Calculated properties

At the PW91 level, MgCuBe4 (space group F-43m) shows a near-Fermi-level density of states (DOS, window half-width ≈ 0.4 eV) of 0.213 states/eV per atom. According to GGA-PBEsol, InScB2N4 (space group P3m1) (1 + 1 superlattice) has a density of 4.829 g cm⁻³, a mean nearest-neighbour distance of 1.698 Å, an a of 3.044 Å, a lattice constant c of 10.17 Å, a Sc–neighbour distance averaged over the 4 closest atoms of 2.010 Å and an In–neighbour distance averaged over the 4 closest atoms of 2.071 Å. According to DFT-LDA, SiGeN2O (space group Cm) (1 + 1 superlattice) (remark: doubtful) has a mh* (harmonic average over directions) of 2.990 m0. At the LDA+SOC level, Ga4PAs2Sb (space group Amm2) shows a calculated energy band gap of 0.00 eV. According to vdW-DF-C09, NiPdGeSi (space group Pm) has a near-Fermi-level density of states (DOS, window half-width ≈ 0.4 eV) of 0.277 states/eV per atom. At the GGA-PBEsol level, PtPdGeSi (space group Pm) (1 + 1 superlattice) shows a near-Fermi-level density of states (DOS, window half-width ≈ 0.4 eV) of 0.275 states/eV per atom. At the optB88-vdW level, a two-dimensional crystal of WS2 (two layers, turned 180°, S over W) shows a bilayer binding energy of 0.417 J/m². According to LAK, TiMo2RuC2 (space group Imm2) has a near-Fermi-level density of states (DOS, window half-width ≈ 0.4 eV) of 0.497 states/eV per atom. According to GGA-PBEsol, InNiCuSb (space group Pm) (1 + 1 superlattice) has a V/N of 17.0 A^3/atom. At the PET-OMat-S+D3(BJ) (machine-learned potential) level, Sn2MgI3Br3 (space group P-31m) (2 + 2 superlattice) shows a Voigt–Reuss–Hill shear modulus of 10.71 GPa, an aggregate Young's modulus Y (VRH) of 28.67 GPa, a C11 of 41.48 GPa, a C12 of 22.15 GPa, a C13 of 24.79 GPa and a C33 of 39.52 GPa. At the GGA-PBEsol level, In2Ga2P2BiSb (space group P3m1) (2 + 2 superlattice) shows a calculated energy band gap of 0.00 eV. According to PBE+D3(BJ), a two-dimensional crystal of GaS (two layers, turned 180°, S over Ga) has a calculated energy band gap of 2.09 eV. According to r2SCAN+D3(BJ), a sheet of TiSe2 (two layers, turned 180°, Se over a deeper Se) has a near-Fermi-level density of states (DOS, window half-width ≈ 0.2 eV) of 0.260 states/eV per atom and a bilayer binding energy of 0.373 J/m². According to GGA-PBEsol, Hf3CN (space group R-3) (remark: doubtful) has a V/N of 13.9 A^3/atom. According to HSE06@PBE, a sheet of PtS2 (two layers, turned 180°, S over S) has an ionization potential of 6.62 eV. According to PET-OMat-S (machine-learned potential), PtAg (space group P4/mmm) (1 + 1 superlattice) has a V/N of 16.5 A^3/atom.